Within DFT (r2SCAN), Cu₂GeS₃ in P31m is found to have a formation enthalpy of -0.32 eV atom⁻¹. Experiment gives Cu2GeS3 (Cc) a formation enthalpy of -213.7 kJ/mol (298 K, EMF).
Ba₂SbAsO₆ in Fm3̄m was studied in DFT (PBEsol), where its bulk elastic modulus equals 142 GPa.
WMoPt₂ in I4/mmm was studied in vdW-DF-cx, where its DOS near EF (about ±0.2 eV) equals 0.776 states/eV per atom and its Fermi velocity averaged over the Fermi surface equals 3.930 10⁵ m/s.
Ca₃In₃S₃I₂Cl in Cm was studied in r²SCAN+rVV10, where its average nearest-neighbor distance around Cl (CN = 3) equals 2.739 Å and its average nearest-neighbor distance around I (CN = 3) equals 3.121 Å.
CaPtPb₂O₆ in Cmmm (uniaxially strained by +4.5% along [100], zero transverse strain) was studied in DFT (PBEsol) (remark: doubtful: the average over energy may be far from the value at the Fermi level itself, and can even change the other way), where its DOS near EF (about ±0.2 eV) equals 0.346 states/eV per atom.
Within hybrid DFT (HSE06), CsLiNiF₆ in P312 is found to have a formation enthalpy of -2.32 eV atom⁻¹.
Within optB86b-vdW, HfZr2Ta3Mn6 in Cmmm is found to have a net magnetization of 0.09 μ_B/atom.
Within r²SCAN+D3(BJ), In₂GaAlSb₃P in Cm is found to have a formation enthalpy of -0.24 eV atom⁻¹.